Compound; Space group; Theory; Magnetization M [Bohr magnetons per atom]
Sn2CrHf; P4/nmm; DFT-r2SCAN; 0.00